Calculated properties

According to PBEsol+U, HfZrTi2O8 (P2) (remark: doubtful) has a hole eff. mass (directional harmonic avg.) of 1.696 m₀. At the PBE level, the aluminum nitride AlN (3 GPa) shows a hole eff. mass (directional harmonic avg.) of 0.659 m₀. According to r2SCAN, Al3As2Sb (I-4m2) has a hole eff. mass (directional harmonic avg.) of 0.241 m₀. According to PBEsol, the yttrium mercury zirconium oxide Y$_2$HgZrO$_6$ (No. 14) has a hole eff. mass (directional harmonic avg.) of 1.541 m₀. At the PBE level, TiSnSi$_2$O$_8$ (No. 71) shows a hole eff. mass (directional harmonic avg.) of 1.735 m₀. At the PBE level, NbSbO$_5$ (No. 9) (remark: doubtful) shows a hole eff. mass (directional harmonic avg.) of 3.389 m₀. According to PBE, Si2GeO6 (C2) (-1% uniaxial strain along [010]) (remark: doubtful) has a hole eff. mass (directional harmonic avg.) of 3.588 m₀. According to LDA, α-GaAsO4 (P3121) (+3% biaxial strain in the (11-20) plane, other dimensions held) (remark: doubtful) has a hole eff. mass (directional harmonic avg.) of 3.436 m₀. At the LDA level, Mo$_4$Se$_3$S$_5$ (No. 8) (-2.4% biaxial strain parallel to (100)) shows a hole eff. mass (directional harmonic avg.) of 1.005 m₀. According to LDA, AlB3N4 (Pmm2) has a hole eff. mass (directional harmonic avg.) of 1.152 m₀. According to PBE, Ca2ZrHfO6 (P4/mmm) (remark: doubtful) has a hole eff. mass (directional harmonic avg.) of 1.296 m₀. According to LDA, M'-YTaO4 (P2/c) (-1.5% biaxial strain in the (100) plane) has a hole eff. mass (directional harmonic avg.) of 1.753 m₀, a strain-induced change in total energy of 5.064 meV/atom and an avg. in-plane stress (+ = tension) of -4.672 GPa. According to PBE, LuScSi$_2$O$_7$ (No. 5) has a hole eff. mass (directional harmonic avg.) of 2.858 m₀. According to PBEsol, the hafnium tungsten oxide HfWO$_5$ (No. 31) (remark: doubtful) has a hole eff. mass (directional harmonic avg.) of 3.191 m₀. At the PBE level, Tl$_2$TeCl$_6$ (No. 225) (+2% uniaxial deformation along [001], cell otherwise fixed) shows a hole eff. mass (directional harmonic avg.) of 3.966 m₀. According to optB88-vdW, the tungsten molybdenum oxide WMoO$_6$ (No. 6) (+2.4% biaxial strain parallel to (001)) (remark: doubtful) has a hole eff. mass (directional harmonic avg.) of 1.915 m₀.